Calculations on In1 Na1 O1 (#123) (ε_biax = +1.2% in the (001) plane) with PBEsol yield an average DOS within approximately ±0.2 eV of the Fermi level of 0.226 states/eV per atom, an average Fermi velocity of 5.418 10⁵ m/s, an energy relative to the unstrained structure of 1.210 meV atom⁻¹ and an average of the two in-plane principal stresses (tension taken as positive) of 1.069 GPa.
With PBEsol, we obtain for Cd4 Pb1 Sn3 (#121) (at the lattice parameters of In4Sn3Pb) an average DOS within approximately ±0.2 eV of the Fermi level of 0.597 states/eV per atom.
Calculations on C5 Hf1 Nb4 (#166) (ε_biax = +1.2% in the (0001) plane) with PBE (remark: doubtful) yield an average DOS within approximately ±0.2 eV of the Fermi level of 0.247 states/eV per atom.
With PBEsol, we obtain for AuAlSn2 (P-3m1) an average DOS within approximately ±0.2 eV of the Fermi level of 0.386 states/eV per atom and an average Fermi velocity of 7.351 10⁵ m/s.
With PBEsol, we obtain for Cr1 P8 Ta1 (#5) (ε_biax = +2% in the (001) plane, all other strains zero) an average DOS within approximately ±0.2 eV of the Fermi level of 0.267 states/eV per atom, an energy relative to the unstrained structure of 14.24 meV atom⁻¹ and an average of the two in-plane principal stresses (tension taken as positive) of 6.970 GPa.
Calculations on PtNiSi2 (Pmn21) (-1.5% uniaxial strain along [010]) with vdW-DF-cx yield an average DOS within approximately ±0.2 eV of the Fermi level of 0.284 states/eV per atom, an energy relative to the unstrained structure of 2.013 meV atom⁻¹ and a uniaxial stress σ (positive in tension) of -3.020 GPa.
Calculations on ordered ReSe0.5Te1.5 (#156) with PBE+D3(BJ) yield an average DOS within approximately ±0.2 eV of the Fermi level of 0.880 states/eV per atom, a DOS spin polarization near E_F of 21.93 % and a max. atomic spin moment m_s of 0.553 μ_B.
Calculations on CuO (P42/mmc) (+3% biaxial strain in the (100) plane) with PBE+D2 yield an average DOS within approximately ±0.2 eV of the Fermi level of 0.564 states/eV per atom and an average Fermi velocity of 2.943 10⁵ m/s.
With PBEsol, we obtain for MoMn3Zn4 (P4/mmm) an average DOS within approximately ±0.2 eV of the Fermi level of 0.555 states/eV per atom, a DOS spin polarization near E_F of -14.05 % and a max. atomic spin moment m_s of 3.052 μ_B.
Calculations on Ga1 In1 Se3 (#161) with PBE (remark: doubtful) yield an average DOS within approximately ±0.2 eV of the Fermi level of 0.032 states/eV per atom.
Calculations on Sb2 Sr1 Zr1 (#166) (at the lattice parameters of SrZrBi2) with PBE yield an average DOS within approximately ±0.2 eV of the Fermi level of 0.240 states/eV per atom and an average Fermi velocity of 5.238 10⁵ m/s.
With PBE, we obtain for ScCuMn2S4 (P4/mmm) an average DOS within approximately ±0.2 eV of the Fermi level of 0.478 states/eV per atom, a DOS spin polarization near E_F of 31.73 % and a max. atomic spin moment m_s of 1.331 μ_B.
With PBE, we obtain for Ag2 Mn1 Si1 (#225) an average DOS within approximately ±0.2 eV of the Fermi level of 0.330 states/eV per atom, an average Fermi velocity of 6.660 10⁵ m/s, a DOS spin polarization near E_F of -26.22 % and a max. atomic spin moment m_s of 3.779 μ_B.
Calculations on Li2TaTe2 (P-4m2) (on the lattice of Li2VTe2) with PBE yield an average DOS within approximately ±0.2 eV of the Fermi level of 1.245 states/eV per atom.
With PBE, we obtain for a 2D form of Cr1 Pb1 Te3 an average DOS within approximately ±0.2 eV of the Fermi level of 0.427 states/eV per atom, a DOS spin polarization near E_F of 0.54 % and a max. atomic spin moment m_s of 2.898 μ_B.
With MS2, we obtain for Hg1 N1 Sb1 Zr1 (#156) (at the lattice parameters of HgTiNSb) (remark: doubtful) an average DOS within approximately ±0.2 eV of the Fermi level of 0.177 states/eV per atom.